When a Zn atom (neighbours O at 1.82, 1.88 and 1.91 Å; nearest metal Zn at 3.08 Å; 2.15 Å from the defect) at an O vacancy (charge +1; the missing O was bonded to 1 In and 3 Zn; nearest metals In at 2.1 Å, Zn at 2.1 Å, Zn at 2.4 Å, Zn at 3.0 Å and Zn at 3.1 Å) in low-density amorphous InGaZnO₄ (4.75 g/cm³) is calculated with HSE06 on r2SCAN geometries (remark: not checked against measurements; a learned potential made the glass; it may ionize in a larger cell; the isotropic part lacks core polarization; this form is never the stable one in HSE06), the a_iso(⁶⁷Zn) is 7.7 MHz, the principal ⁶⁷Zn hyperfine coupling constant of smallest magnitude is 5.2 MHz, the zinc-67 principal hyperfine parameter A of intermediate magnitude is 7.1 MHz and the principal value of A(⁶⁷Zn) with the largest magnitude is 10.9 MHz.